| Crystal | Space group | Case | Method | Remark | Result | experiment |
|---|---|---|---|---|---|---|
| tetragonal Y2PCl3 | #123 | neutral chlorine self-interstitial (Cl_i), 24-atom simulation cell, with respect to the elemental phases | SevenNet-0 (machine-learned potential) | - | defect formation energy -0.36 eV | - |
| rhombohedral Al2PAs | #160 | - | PBEsol | - | elastic constant C13 42.47 GPa; elastic constant C33 152.8 GPa; elastic constant C44 37.23 GPa; Poisson's ratio (Hill average) 0.274; Vickers hardness (empirical estimate) 6.384 GPa; longitudinal speed of sound in a polycrystal 6.660 km/s | - |
| NiCu | P-6m2 | (11-20) surface, 8.6 Å film | optB88-vdW | doubtful | work function 4.41 eV | - |
| face-centered cubic zirconium | - | (001) surface, thickness t = 11.2 Å | MS2 | doubtful: it includes the strain energy of another functional's geometry | surface energy 1.59 J/m2 | Zr (α (hcp), P63/mmc): mean surface energy = 1.9 J/m² |